| compound | symmetry | case | method | remark | result |
|---|---|---|---|---|---|
| Si (silicon) | #227 | zinc replacing silicon at the Shockley partial of 30° character, Burgers vector 1/6⟨112⟩, line along ⟨110⟩, glide plane (111), core structure: glide set, with its core atoms paired along the line, one defect per 15.4 Å of line | HSE06 on r2SCAN geometries | not checked against measurements | ground-state charge of the core-segregated defect with EF at the middle of the band gap 0.00 e; most stable charge state in the bulk with the Fermi level at mid-gap -1 e; Fermi level above the bulk VBM at which the defect at the core changes between charge states 0 and -1 0.65 eV; Fermi level above the bulk VBM at which the defect at the core changes between charge states -1 and -2 0.99 eV; +1/0 charge-state transition energy in the bulk crystal, away from the dislocation, referenced to the bulk valence band edge 0.04 eV; 0/-1 charge-state transition energy in the bulk crystal, away from the dislocation, referenced to the bulk valence band edge 0.23 eV |
| added K atom in a-HfAl2O5 | - | Fermi level in the centre of the gap | r2SCAN meta-GGA | not checked against measurements; a learned potential made the glass | stable charge state q 1 e |